Computed values

Within PBE, Hf4CN3 in Pmmm, #47 ([001] axis strained uniaxially by -1.2%) is found to have a volume of 11.8 Å^3/atom. TiCrO4 in Pmn21, #31 was studied in PBEsol, where its volume equals 10.7 Å^3/atom.